Calculated properties

- CF4 on clean Pt(111), 0.94 intact molecules per nm²: r²SCAN+rVV10 closest-contact distance between adsorbate F and surface Pt atoms not bonded to each other 3.21 Å, largest change in C–F bond distance upon adsorption 0.002 Å
- hexagonal La2O3 in P-3m1, Si on La's site next to a vacancy of O, charge 0, spin 1/2, on the O site with 4 La at a mean 2.39 Å, about Cs symmetry, nucleus: O with 4 La at 2.36 to 2.41 Å, 4.66 Å from the atom with the most spin: r²SCAN on HSE06 geometries (remark: this charge is never the stable one) spin density integrated over the atom's Voronoi cell 0.026 electrons
- fully strained Al0.25Ga0.75N epilayer on GaN(0001), Ga atom (bonded to 3 N at 1.93 to 1.94 Å; 2.0 Å from the defect's centre; 1.6 Å into the Al0.25Ga0.75N from the interface at the Ga face (0001) of GaN) at an N vacancy (charge +1; 1.0 Å into the Al0.25Ga0.75N from the interface at the Ga face (0001) of GaN) in a stack: HSE06 ΔSCF (remark: atoms' shifts narrowly missed their lab check; one small model of the interface; the alloy is an ordered stand-in) change in the same atom's Ga 2p binding energy on introducing the defect 0.63 eV
- amorphous In-Ga oxide (In:Ga = 1:5), O atom (bonded to 2 In and 2 Ga; 3.92 Å from the defect) at interstitial H (charge -1; as H on metal; nearest metals Ga at 1.6 Å, Ga at 1.9 Å, Ga at 2.6 Å, Ga at 2.9 Å and Ga at 3.0 Å): r²SCAN (remark: not checked against measurements; a learned potential made the glass; usually not the lowest form at this charge; without the cell's charged background, about 0.2 eV higher per unit of positive charge; with the core hole its sign may differ) O 1s binding energy shift in the initial-state approximation, relative to the O mean in the pristine film -0.17 eV, initial-state O 1s core-level shift (CLS) from the same atom's binding energy in the pristine structure -0.08 eV
- amorphous multicomponent oxide with In, Ga and Zn cations in a mole ratio of 1:3:2, O atom (bonded to 2 Ga and 1 Zn; 3.84 Å from the defect) at an O vacancy with one H 3.8 Å away (charge -1; as H on metal; the missing O was bonded to 3 Ga; the metals nearest to the vacant site are Ga at 1.4 Å, In at 2.1 Å, Zn at 2.4 Å, Ga at 3.3 Å and Ga at 3.4 Å): r²SCAN (remark: not checked against measurements; a learned potential made the glass; metals trap two of the electrons, and in HSE06 such forms are almost never as stable as charge +1; without the cell's charged background, about 0.2 eV higher per unit of positive charge; with the core hole its sign may differ) O 1s binding energy shift in the initial-state approximation, relative to the O mean in the pristine film 0.62 eV, initial-state O 1s core-level shift (CLS) from the same atom's binding energy in the pristine structure -0.01 eV
- PH3 on clean α-Al2O3(1-102), 0.82 intact molecules per nm²: RPBE-D3//r²SCAN+rVV10 (remark: not checked against measurements) adsorption energy, negative when adsorption is favourable -0.83 eV
- magnesium monoxide (MgO), Fe_i diffusion, path: the lowest for long-range travel, charge +2: HSE (remark: a rival form or path lies close; the supercell may bias an open shell's anisotropy; not checked against measurements) minimum ∂Em/∂ε_biax over orientations, (001) plane, tensile strain positive -151 meV/%, highest slope of migration energy vs. tensile biaxial strain in the (001) plane among hop orientations 62 meV/%, lowest (signed) strain coefficient of the migration energy among orientations, under uniaxial tension along [110] -72 meV/%, highest change in migration barrier per unit tensile strain over all orientations, uniaxial stress along [110] 31 meV/%
- gaseous GeH3(tBu), name: (tert-butyl)germane: binary-encounter-Bethe (BEB) theory on G0W0 levels//ωB97X-D3(BJ) (remark: not checked against measurements) total ionisation cross section σ_ion for 10 eV electrons 0.000821 Å², total ionisation cross section σ_ion for 12 eV electrons 0.336 Å², total ionisation cross section σ_ion for 15 eV electrons 2.19 Å², total ionisation cross section σ_ion for 20 eV electrons 6.20 Å², total ionisation cross section σ_ion for 30 eV electrons 11.8 Å², total ionisation cross section σ_ion for 50 eV electrons 15.9 Å²
- H-terminated Si0.5Ge0.5(100)-(2×1) (one H per dimer atom), band of the antisymmetric N-C stretch of CH3 bonded to N (3 modes per cell) at the reacting site after the step Si-H* + Hf(NMe2)4 → Si-Hf(NMe2)3* + HNMe2, supercell cross-section 1.2 nm²: GGA-PBEsol (remark: one random arrangement of the alloy; the product may have lower forms) mean bond distance of the stretching bonds 1.443 Å
- hexagonal titanium carbosilicide (Ti3SiC2) in P6_3/mmc, No. 194, Hf diffusion by exchange with a vacancy, on the Si sublattice, in a pair with one Si vacancy: r²SCAN QB(Hf, TS) from Bader charge analysis 0.04 e, magnetic moment of Hf at the transition state 0 μB, V_rel (saddle point) 7.7 Å^3, shortest Hf–Ti separation in the transition-state geometry 2.53 Å, shortest Hf–Si separation in the transition-state geometry 2.62 Å, shortest Hf–C separation in the transition-state geometry 3.25 Å
- amorphous Ga2O3, O atom (bonded to 3 Ga; 3.36 Å from the defect) at interstitial H (charge -1; as H on metal; nearest metals Ga at 1.6 Å, Ga at 1.8 Å, Ga at 3.3 Å, Ga at 3.3 Å and Ga at 3.4 Å): LAK on r²SCAN geometries (remark: such values missed their lab check; a learned potential made the glass; usually not the lowest form at this charge) oxygen-17 quadrupolar coupling C_Q -4.67 MHz
- elemental silicon (Si), nearest-neighbor S_Si–F_i pair, charge 0, C1 but nearly Cs symmetry, atom: the defect's F, with 1 Si as neighbours: r²SCAN (remark: a nearby empty level may soften the modes too much) highest single-atom vibrational wavenumber with all other atoms frozen 675 cm⁻¹, ν̃_E (intermediate-stiffness axis, all other atoms fixed) 127 cm⁻¹, Einstein wavenumber along the softest principal axis (all other atoms fixed) 111 cm⁻¹
- amorphous multicomponent oxide with In, Ga and Zn cations in a mole ratio of 3:1:1, O atom (bonded to 2 In, 1 Ga and 1 Zn; 3.74 Å from the defect) at interstitial H (charge -1; as H on metal; nearest metals Zn at 1.7 Å, In at 1.8 Å, Zn at 2.8 Å, Ga at 3.1 Å and In at 3.2 Å): LAK on r²SCAN geometries (remark: such values missed their lab check; a learned potential made the glass; usually not the lowest form at this charge) oxygen-17 quadrupolar coupling C_Q 3.94 MHz
- amorphous multicomponent oxide with In, Ga and Zn cations in a mole ratio of 2:1:1, In atom (with a share of the trapped electrons; neighbours O at 2.19, 2.25, 2.25, 2.31 and 2.32 Å; nearest metal In at 2.85 Å; 3.73 Å from the defect) at an O vacancy holding one H (charge -1; as H on metal; the missing O was bonded to 1 In and 2 Ga; nearest metals Ga at 1.9 Å, Ga at 2.0 Å, In at 2.3 Å, In at 3.0 Å and Zn at 3.5 Å): r²SCAN (remark: such values missed their lab check, which had only other elements; a learned potential made the glass; it may ionize in a larger cell; metals trap two of the electrons, and in HSE06 such forms are almost never as stable as charge +1) ¹¹⁵In quadrupolar coupling constant C_Q -209 MHz, electric-field-gradient (EFG) asymmetry η 0.32
- SiO2/Si3N4 interface, added Se atom (bonded to 2 Si at 2.09 to 2.24 Å with an angle of 96°; 4.2 Å into the amorphous Si3N4 from the interface) at an N dangling bond (backed by two Si) with Se in place of the N (charge 0; 4.2 Å into the amorphous Si3N4 from the interface) in a stack: r²SCAN ΔSCF on HSE06 geometries (remark: atoms' shifts narrowly missed their lab check; one small model of the interface) Se 3d BE shift with respect to H2Se vapour (energy zero: a-Si3N4 valence band maximum for the solid, vacuum level for the vapour) -8.87 eV
- α-AlF3(01-12) at the hexacoordinated surface site, reaction Al* + 3 F* + THF(g) → Al vacancy + AlF3(THF)(g) at a top Al atom (originally bonded to 6 F), 1.92 nm^2 surface supercell: HSE06-D3(BJ)//r²SCAN+rVV10 (remark: not checked against measurements) overall reaction energy per atom removed 3.62 eV
- aminated monoclinic HfO2(001) with surface densities of 3.8 bridging NH2/nm² and 3.8 bridging OH/nm², band of the Hf-N stretch of NH bonded to three Hf (mixed with the antisymmetric Hf-O stretch of O bonded to three Hf; skeletal bend at Hf bonded to N and five O; the lower in wavenumber of 2 such; one mode per cell) at the reacting site after the step N-H* + HfCl4 → N-HfCl3* + HCl, supercell cross-section 1.1 nm²: GGA-PBEsol (remark: not checked against measurements; the product may have lower forms; less sure, as it couples to atoms that were held) infrared intensity I⊥ (per cell, field perpendicular to the surface plane) 12 km/mol
- 2H-molybdenum(IV) selenide in P6_3/mmc, No. 194, point defect Ce_Mo: G0W0@r²SCAN + r²SCAN+rVV10 relaxation energies (remark: less sure for a partly filled d or f shell; not converged with the cell's size; not checked against measurements) charge-state transition level (2−/1−) referenced to the VBM 0.70 eV
- amorphous InGaZnO4 capped with amorphous SiO2, Zn atom (bonded to 4 O at 1.88 to 2.05 Å; 2.5 Å from the defect's centre; 0.6 Å into the amorphous InGaZnO4 from the interface) at interstitial H (charge +1; 0.6 Å into the amorphous SiO2 from the interface) in a stack: HSE06 ΔSCF (remark: atoms' shifts narrowly missed their lab check; one small model of the interface) ΔEB(Zn 2p) referenced to the average line position inside the a-InGaZnO4 layer without the defect 1.02 eV
- aqueous reaction of the HF2⁻ ion with In(OH)2(H2O)–OSi(OH)3 (a molecular model of indium silicate) to cleave the In–O linkage, 3 extra explicit H2O, [etchant] = 1 M, incoming ligand coordinates to the metal first: PBE0-D3(BJ)/SMD//B3LYP-D4 (remark: this method missed its lab check; includes the metal's uptake of water; the metal may hold too few waters; forms with a further bridge, which can be much lower, were left out) G(INT3) − G(separated reactants) at 25 °C with the bond intact and a new non-water group bound to the metal -43.6 kJ/mol, TS4 Gibbs energy ΔG referenced to the separate reactants at 25 °C (In–O bond rupture) -28.9 kJ/mol, G(product complex) − G(separated reactants) at 25 °C -47.7 kJ/mol
- hydroxylated wurtzite ZnO(0001), with 5.6 bridging OH per nm², Cl atom (in ClHOSn; bonded to Sn) of the adsorbed product of the step O-SnCl3* + H2O → O-SnCl2(OH)* + HCl (earlier: SnCl4 binds at O-H and loses Cl as HCl), coverage 0.92 per nm²: r²SCAN ΔSCF on r²SCAN+rVV10 geometries (remark: not checked against measurements; the slab has an unscreened polarization field; the product may have lower forms) Cl 2p3/2 binding-energy shift excluding final-state relaxation, relative to Cl bound to Sn in gaseous SnCl4 -2.92 eV
- substitutional C at the Si site near the interface between SiO2 and the polar faces of 4H-SiC, interface 2 between 4H-SiC (C face, (000-1)) and amorphous SiO2, 5.2 Å into the SiO2, 4 O nearest neighbours: HSE (remark: one site in one model) spin-only total magnetic moment of the supercell, charge state -2 0.00 μB, C–O bond length, the shortest bond of the C atom, in charge state -2 1.296 Å, IAO charge of the C atom, charge state -2 0.20 e
- Ta(110) with 4.9×10¹⁴ cm⁻² Cl adsorbed on the terrace, etch step *TaOCl2 + *Cl → TaOCl3(g) (the Ta is an adatom, and takes Cl from the terrace), 1.23 nm^2 surface supercell: transition-state theory on rev-vdW-DF2//r²SCAN+rVV10 (remark: not checked against measurements; a higher saddle may lie on the way; the products lie above the transition state) log10 of the rate coefficient for barrier crossing in s⁻¹ at 25 °C 3.9, log10 of the rate coefficient for barrier crossing in s⁻¹ at 250 °C 7.8, log10 of the rate coefficient for barrier crossing in s⁻¹ at 600 °C 9.9
- a-InGaZnO4 (cooling rate 3 K/ps), In atom (bonded to 5 O; 3.77 Å from the defect) at an O vacancy (charge +2; the missing O was bonded to 2 Ga and 2 Zn; nearest metals Ga at 2.1 Å, Zn at 2.2 Å, Zn at 2.3 Å, Ga at 2.4 Å and In at 3.4 Å): HSE06 on r²SCAN geometries (remark: such values missed their lab check, which had only other elements; a learned potential made the glass) ¹¹⁵In quadrupolar coupling constant C_Q -269 MHz
- bare β-Si3N4(0001), surface N atom (bonded to 2 Si, and to Si of the adsorbate; 0.2 Å below the adsorbate-free surface's top heavy atom) beside intact adsorbed SiH2(NHtBu)2, coverage 0.67 per nm²: HSE06 ΔSCF on r²SCAN+rVV10 geometries (remark: its lab check passed, but had no case like this; the surface is metastable, as it has a lower form; partly dissociated, with a bond stretched by over 18%; at best metastable, as a reacted form is lower) BE(N 1s) relative to E_vac of the surface prior to adsorption (single-line experimental calibration) 402.94 eV, N 1s core-level shift with respect to the substrate line 0.28 eV
- Mg-Ti co-doped wurtzite GaN with 8.33% Mg and 8.33% Ti on the cation sites, (0001)-oriented film at 0% biaxial strain, single Ga40Mg4Ti4N48 special quasirandom structure, lowest unconstrained polarization-switching path found for 48 formula units: HSE06 on r²SCAN+rVV10 geometries theoretical band gap (at the transition state) 3.0 eV
- the reaction SiF4* → SiF3* + F* on Si-terminated TaSi2(10-12) precovered with 3.9 Cl per nm², 1.53 nm² cell: harmonic transition-state theory on rev-vdW-DF2 (remark: this method missed its lab check on clean surfaces' barriers) decadic logarithm of the forward rate coefficient in s⁻¹ at 200 °C 6.1, decadic logarithm of the forward rate coefficient in s⁻¹ at 300 °C 7.0, decadic logarithm of the forward rate coefficient in s⁻¹ at 400 °C 7.7, 300 °C reverse rate constant per site at unit coverages, log10(k/s⁻¹) 3.8, log10 γ (reaction probability per gas-phase collision with the surface, no blocking by the layer, 300 °C) -5.7
- amorphous Ga-Zn oxide (Ga:Zn = 1:2), O atom (neighbours Ga at 1.83 Å (which has 4 O), Zn at 1.88 Å (4 O), Zn at 1.92 Å (4 O); 3.75 Å from the defect) at an O vacancy (charge +2; the missing O was bonded to 1 Ga and 2 Zn; nearest metals Zn at 2.4 Å, Ga at 2.4 Å, Zn at 3.0 Å, Zn at 3.2 Å and Zn at 3.5 Å): HSE06 on r²SCAN geometries (remark: such values missed their lab check; a learned potential made the glass) oxygen-17 quadrupolar coupling C_Q 5.11 MHz, electric-field-gradient (EFG) asymmetry η 0.62
- uncovered (110) surface of TiO2 with the rutile structure, ordered monolayer of the carboxylic acid C3H6O2 (R-COOH → RCOO* + H*, R = ethyl, H* on a surface anion), molecules packed at 5.23 per nm², 2 to a cell: r²SCAN+rVV10 on rev-vdW-DF2 geometries (remark: this kind of calculation missed its lab check; sensitive to the slab's thickness; such changes were mostly too negative; not every molecule is bonded to the surface; protons moved, so the layer isn't quite the equation's product) coating-induced vacuum level shift without band bending -2.22 eV
- amorphous multicomponent oxide with In, Ga and Zn cations in a mole ratio of 1:1:4, O atom (bonded to 1 In and 3 Zn; 2.67 Å from the defect) (the lower in coupling of 2 such) at an O vacancy with one H 4.2 Å away (charge -1; as H on metal; the missing O was bonded to 4 Zn; the metals nearest to the vacant site are Zn at 1.5 Å, Zn at 1.7 Å, In at 2.1 Å, Zn at 2.7 Å and Zn at 3.3 Å): HSE06 on r²SCAN geometries (remark: such values missed their lab check; a learned potential made the glass; it may ionize in a larger cell; metals trap two of the electrons, and in HSE06 such forms are almost never as stable as charge +1) oxygen-17 quadrupolar coupling C_Q 1.68 MHz
- amorphous multicomponent oxide with In, Ga and Zn cations in a mole ratio of 2:3:1, O atom (bonded to 2 In and 1 Ga; 3.00 Å from the defect) at interstitial H (charge +1; as a hydroxyl; nearest metals Ga at 2.5 Å, In at 2.6 Å, In at 2.6 Å, In at 2.8 Å and Zn at 3.2 Å): HSE06 on r²SCAN geometries (remark: such values missed their lab check; a learned potential made the glass; includes a lasting rearrangement of the glass) oxygen-17 quadrupolar coupling C_Q 4.85 MHz
- substrate-free Hf0.5Zr0.5O2 film 8 cation layers thick, cut parallel to the (100) plane of the tetragonal P42/nmc crystal, 3.6 x 3.6 x 5.2 Å reference cell for hkl, interleaved Hf and Zr planes, top and bottom surfaces each with 3 HF adsorbed per 37 Å² cell: PBEsol on r²SCAN+rVV10 geometries (remark: not checked against measurements; it may have no barrier to the lower form; sensitive to the arrangement of H; only metastable) absolute vacuum-level difference between the two surfaces 0.42 eV